Within HSE, a Ta atom occupying a Hf lattice site adjacent to a Sr atom occupying a Hf lattice site in baddeleyite-type hafnium oxide (charge 0, spin 1/2, about C1 symmetry, nucleus: Hf with 7 O at 1.97 to 2.41 Å, 2.09 Å from the atom with the most spin) (remark: the isotropic part lacks core polarization) is found to have a principal ¹⁷⁷Hf hyperfine value (smallest in size) of -22.2 MHz, a principal ¹⁷⁷Hf hyperfine value (middle in size) of -23.8 MHz and a principal ¹⁷⁷Hf hyperfine value (largest in size) of -26.0 MHz.

Within harmonic transition-state theory on RPBE//rev-vdW-DF2, the reaction SiCl3N(CH3)2* → SiCl2N(CH3)2* + Cl* on Mo/Si-terminated tetragonal MoSi2(110) (remark: no saddle was found on the path) is found to have a log10 of the backward rate constant in s⁻¹ (300 °C, per site at unit coverages) of 4.9 and a log10 of the reaction probability per collision from the gas (300 °C) of -7.1.

An O atom (bonded to 3 In and 1 Zn; 3.79 Å from the defect) at an O vacancy (charge 0; the missing O was bonded to 3 In and 1 Zn; nearest metals In at 1.8 Å, In at 2.1 Å, Zn at 2.4 Å, In at 2.4 Å and Ga at 2.9 Å) in amorphous In-Ga-Zn-O (In:Ga:Zn = 3:1:1) was studied in r²SCAN (remark: not checked against measurements; a learned potential made the glass; with the core hole its sign may differ), where its initial-state O 1s binding-energy shift (relative to its element's mean in the defect-free film) equals -0.01 eV and its initial-state O 1s binding-energy shift (relative to the same atom without the defect) equals 0.20 eV.

wurtzite AlN co-doped with Zn (8.33% of cation sites) and Ti (8.33% of cation sites) (Al40Zn4Ti4N48 SQS (one configuration), (0001) film strained biaxially by -1%, homogeneous +P to -P or reverse switching through the layered hexagonal structure) was studied in r²SCAN (remark: the same calculation in r2SCAN+rVV10 missed its lab check; real films switch at far lower fields), where its intrinsic coercive field from the path's steepest slope (forward) equals 35.9 MV/cm and its intrinsic coercive field from the path's steepest slope (backward) equals 35.1 MV/cm.